Computed values

According to r2SCAN meta-GGA, a Br<sub>Se</sub> center in monoclinic Cd<sub>6</sub>S<sub>5</sub>Se [P2/m] (1 out of 4) has a substitution energy of -0.4 eV. At the GGA-PBEsol level, tetragonal Mg<sub>4</sub>Rh<sub>5</sub>Ge (110) [P4/mmm] (d<sub>slab</sub> = 4.3 Å) shows a surface energy per unit area of 1.6 J m⁻². At the GGA-PBEsol level, BaCaPb2Sn4O12 [P4/mmm] (remark: doubtful) shows a hole effective mass m<sub>h</sub>* harmonically averaged over directions of 1.333 mₑ. According to GGA-PBEsol, a Cl<sub>S</sub> center (3-fold site) in rhombohedral Hf<sub>5</sub>S<sub>8</sub> [R-3m] (1 out of 16) has a DOS near E<sub>F</sub> (about ±0.4 eV) of 0.342 states/eV per atom.